thermal atomic layer deposition of Mo on Mo(321) from Mo(CO)6 and HCOOH, with Mo(CO)6 dosed first, doses: 10 Pa for 2 s then 100 Pa for 10 s, with 5 s purges by a mean-field microkinetic model on r²SCAN+rVV10//rev-vdW-DF2 (worse than guessing on published processes) (remark: this model missed its lab check; every site acts as a step edge in the model; the model has no sink for the precursor's carbon, so any that stays limits growth; saturation is unsure, as dense layers rebuild the surface; unlimited, CVD-like growth from an endless supply of gas, with solid C favoured; the precursor alone deposits more if its residues can form a compound; may be a numerical spike) → net per-cycle Mo growth at 200 °C 5.8 atoms/nm²